According to rev-vdW-DF2, the reaction chd* → cyclo[CH2CHCHCHCHCH]* + H* on Mo(110) precovered with 2.9 (CH3)3CN per nm² (1.75 nm² cell, chd: 1,3-cyclohexadiene) (remark: this method missed its lab check on clean surfaces' barriers) has an Ea from the adsorbed reactant of 0.30 eV.
According to RPBE//rev-vdW-DF2, adsorbed Rh(acac)(CO)2 → adsorbed Rh(acac)(CO) + adsorbed CO on Rh(111) pre-covered by C2H5 at 5.1 nm⁻² (1.57 nm² cell, acac: acetylacetonate) (remark: the reactant is unbound in this method, so this means little) has an Ea from the adsorbed reactant of 0.30 eV.
According to r2SCAN+rVV10//rev-vdW-DF2, the reaction Ir(CH2CHCH2)(CO)3* → Ir(CH2CHCH2)(CO)2* + CO* on Ir(111) precovered with 3.1 CH2CHCH2 per nm² (1.61 nm² cell) (remark: the same calculation in rev-vdW-DF2 missed its lab check on clean surfaces' barriers; a bond is so stretched that an adsorbate may be little more than its pieces; a ligand is bound by another atom than usual) has an Ea from the adsorbed reactant of 0.14 eV.
At the r2SCAN+rVV10//rev-vdW-DF2 level, the reaction Ru(Me-amd)2(CO)2* → Ru(Me-amd)2(CO)* + CO* on Ru(10-15) precovered with 11.8 H per nm² (1.69 nm² cell, Me-amd: N,N'-dimethylacetamidinate) (remark: the same calculation in rev-vdW-DF2 missed its lab check on clean surfaces' barriers; an adsorbed state may be short-lived; DFT didn't follow the whole path) shows an Ea from the adsorbed reactant of 0.55 eV.
According to RPBE//rev-vdW-DF2, the reaction Ru(C6H6)(chd)* → Ru(cyclo[CCHCHCHCHCH])(chd)* + H* on Al-terminated RuAl(100) precovered with 14.9 Al per nm² (1.61 nm² cell, chd: 1,3-cyclohexadiene) (remark: the layer is metastable; the reactant is unbound in this method, so this means little) has an Ea from the adsorbed reactant of 1.23 eV.
At the optB88-vdW//rev-vdW-DF2 level, the reaction Co(tmeda)Cl2* → Co(tmeda)Cl* + Cl* on Si-terminated CoSi2(111) (tmeda: tetramethylethylenediamine) (remark: the same calculation in rev-vdW-DF2 missed its lab check) shows an Ea from the adsorbed reactant of 0.10 eV and a transition-state energy relative to the gas-phase reactant of -2.25 eV.
At the r2SCAN+rVV10//rev-vdW-DF2 level, iodine loss from adsorbed SiCl3I (SiCl3I* → SiCl3* + I*) on the Ni/Si-terminated NiSi(010) slab with bulk axes b < a < c (remark: the same calculation in rev-vdW-DF2 missed its lab check) shows an Ea from the adsorbed reactant of 0.32 eV and a transition-state energy relative to the gas-phase reactant of -0.36 eV.